Simulation summary

At the TASK level, O vacancy near the amorphous Al<sub>2</sub>O<sub>3</sub>/amorphous InGa<sub>3</sub>Zn<sub>2</sub>O<sub>8</sub> interface (6.5 Å into the amorphous InGa3Zn2O8 from interface 2, at a site bonded to 1 Ga + 2 In + 1 Zn) (remark: one site in one model; a nearby site is lower; a lower state of another sort isn't counted; not converged with the cell's size; a lower structure may be missing; the same calculation in HSE06 missed its lab check) shows a U_eff (q = +1) of -1.52 eV.